vacancy on a Se site near the interface of amorphous Al2O3 on monolayer WSe2, interface 1, 1.6 Å deep in the monolayer WSe2
functional: r²SCAN+rVV10
remark: one site in one model; shallow levels aren't counted; includes a wider rearrangement of the stack
stable charge with the Fermi level at the VBM of monolayer WSe2: 0.00 e
stable charge with the Fermi level at the CBM of monolayer WSe2: -1 e